the gas-phase silylation MoI4 + SiHCl3 → Mo(SiCl3)I3 + HI was studied in transition-state theory with Eckart tunneling on ωB97M-V//ωB97X-D3(BJ) (ωB97X-V for some structures) (remark: not checked against measurements), where its log₁₀ of the second-order rate constant (cm³ molecule⁻¹ s⁻¹) in the infinite-pressure limit at 100 °C equals -33.3, its log₁₀ of the second-order rate constant (cm³ molecule⁻¹ s⁻¹) in the infinite-pressure limit at 200 °C equals -29.4, its log₁₀ of the second-order rate constant (cm³ molecule⁻¹ s⁻¹) in the infinite-pressure limit at 300 °C equals -26.7 and its log₁₀ of the second-order rate constant (cm³ molecule⁻¹ s⁻¹) in the infinite-pressure limit at 400 °C equals -24.8.
a parallel bilayer of GaS in AbbA AbbA stacking (at -4% biaxial strain, sites lettered from the bottom, anions in capitals) was studied in optB86b-vdW (remark: not checked against measurements), where its relative energy with respect to AbbA BccB stacking equals 54.33 meV per unit cell and its interlayer distance between facing atomic planes equals 3.695 Å.
The reaction Si-O + NH3 → Si-NH2 + H-O of one molecule with one Si-O bond in glassy TiSi2O6 (one site selected for a low-lying product, d(Si–O) = 1.61 Å, ∠Si–O–Ti = 159°, attacked Si with 4 O neighbors, leaving O with 1 Si and 1 Ti) was studied in transition-state theory on r2SCAN+rVV10 (remark: not checked against measurements; a learned potential made the glass; other bonds change too; the search is unsure in glasses with a metal; the highest of 3 saddles; rough, as the saddle's unstable mode wasn't resolved; no tunnelling or back reaction), where its log10 of the reaction rate constant k in s⁻¹ at 400 °C, starting from the molecular precursor state beside the bond equals 8.6 and its log10 of the reaction rate constant k in s⁻¹ at 900 °C, starting from the molecular precursor state beside the bond equals 10.4.
An O atom (bonded to 2 In and 1 Ga at 1.83 to 2.15 Å) (the higher in coupling of 2 such) in amorphous In-Ga-Zn-O (In:Ga:Zn = 2:1:2) (defect-free quenched configuration #7) was studied in DFT-r2SCAN (remark: such values missed their lab check; a learned potential made the glass), where its ¹⁷O C_Q equals 5.66 MHz and its η (EFG) equals 0.34.
Within DFT-r2SCAN, a Be dopant on a N site in cubic zirconium nitride (Fm-3m) (remark: not checked against measurements) is found to have a dissolution energy of Be with bulk Be and N2 as reference states of 4.81 eV.
Within harmonic transition-state theory on rev-vdW-DF2, the dissociation of adsorbed SiIOH into adsorbed OH and SiI on the Si-terminated (112) surface of tetragonal MoSi2 (remark: this method missed its lab check on barriers; the surface itself rearranges) is found to have a log10 of the backward rate constant in site⁻¹ s⁻¹ at 300 °C and unit coverages of 6.8.
Within RPBE, nickel at the coincidence-lattice interface of molybdenum (110) with the nitrogen-terminated (111) face of TiN (interfacial solute density of one atom per 0.98 nm², 14:13 surface cells in coincidence at 0.8°, TiN side strained by 0.2% and -2.7%) (remark: the same calculation in r2SCAN missed its lab check; an idealized interface, with no sites tried inside the TiN; the fracture surfaces are metastable) is found to have a Rice-Wang embrittlement energy per solute atom, signed negative for embrittlers and positive for cohesion enhancers, solute ending up on the Mo fracture surface of -0.57 eV.
Within r2SCAN+rVV10, a bilayer of WSiGeN4 (N-Ge-N-W-N-Si-N from the bottom) on WSi2N4 in AbBcBbA AcCbCcA stacking (atomic planes listed from the bottom, A/B/C for anions, layers strained to share one in-plane unit cell) (remark: not checked against measurements) is found to have an energy relative to the AbBcBbA BaAcAaB stacking of 85.86 meV per unit cell, an interlayer distance between facing atomic planes of 3.440 Å and an electrostatic potential of the top vacuum region relative to the bottom one of 545.5 mV.
Within r2SCAN+rVV10 with HSE06 band edges, Na at an interstitial site in alpha-molybdenum ditelluride (remark: a lower state may be missing; a further charge may be stable) is found to have a maximum stable charge state of 1 e and a lowest value of q among the stable charge states of 0.00 e.
Within r2SCAN+rVV10//rev-vdW-DF2, the elementary step *Al(Me-amd)I2 → *Al(Me-amd)I + *I on IrAl(110) (Al/Ir-terminated) (Me-amd: N,N'-dimethylacetamidinate) (remark: the same calculation in rev-vdW-DF2 missed its lab check; the barrier may be too low, as DFT didn't follow the whole path) is found to have an apparent activation barrier, referenced to the gas-phase reactant of -2.84 eV.
An O atom (bonded to 2 In and 2 Ga; 2.94 Å from the defect) at interstitial H (charge -1; as a hydroxyl; nearest metals Ga at 2.3 Å, Ga at 2.7 Å, Ga at 2.7 Å, Ga at 2.7 Å and In at 2.8 Å) in amorphous In-Ga oxide (In:Ga = 1:5) was studied in HSE06 on r2SCAN geometries (remark: such values missed their lab check; a learned potential made the glass; metals trap two of the electrons, and in HSE06 such forms are almost never as stable as charge +1; includes a lasting rearrangement of the glass), where its ¹⁷O C_Q equals 1.25 MHz.
the reaction Si2Cl6* → SiCl2SiCl3* + Cl* on Si-terminated Mo3Si(110) precovered with 14.8 F per nm² (1.35 nm² cell) was studied in harmonic transition-state theory on RPBE//rev-vdW-DF2 (remark: the surface itself rearranges; the layer rearranges into a lower form than its reference; the layer has a lower arrangement that the search missed; counts from the reactant's rearranged layer; the top may be too high, as its layer is in a higher form than the reactant's; may include a further rebuilding of the surface; a lower path may have been missed; may be too fast, as any rise to the separated fragments isn't counted; the reactant is unbound in this method, so this means little), where its base-10 logarithm of the forward reaction rate constant in s⁻¹ at 200 °C equals -31.9, its base-10 logarithm of the forward reaction rate constant in s⁻¹ at 300 °C equals -24.3 and its base-10 logarithm of the forward reaction rate constant in s⁻¹ at 400 °C equals -19.0.